DFT results

Ba2HfTe4 in Pbam, (001) surface / r2SCAN+rVV10 / γ_surf: 0.40 J/m2
TaInO3 in Fd-3m, No. 227, (2 1 0) surface / DFT (r2SCAN) / γ_surf: 0.99 J/m2
NaAsSe2 in Cc, No. 9, (1 1 0) surface / r2SCAN+rVV10 / γ_surf: 0.28 J/m2
VAgO3 in R3c, No. 161, (11-23) surface / r2SCAN+rVV10 (remark: may be polar) / γ_surf: 0.65 J/m2
Al5CN4 in R3m, No. 160, (10-11) surface / DFT (r2SCAN) / γ_surf: 2.01 J/m2
Mg4P6ON12 in I-43m, No. 217, (1 1 0) surface / DFT (r2SCAN) (remark: may be polar) / γ_surf: 2.32 J/m2
In2Y7CN4 in P-3m1, No. 164, (10-11) surface / DFT (r2SCAN) / γ_surf: 1.25 J/m2
PtNi3 in P6_3/mmc, No. 194, (10-10) surface / DFT (r2SCAN) / γ_surf: 1.95 J/m2
Zn4P6N12S in I-43m, No. 217, (1 0 0) surface / DFT (r2SCAN) / γ_surf: 2.15 J/m2
NiPtS2 in Pmmm, (102) surface, no spin / DFT (r2SCAN) / γ_surf: 0.98 J/m2
Rb3Cu5Se5 in Imm2, (301) surface / r2SCAN+rVV10 / γ_surf: 0.42 J/m2
Be2CaGe2 in P4/nmm, No. 129, (1 0 1) surface / DFT (r2SCAN) / γ_surf: 0.95 J/m2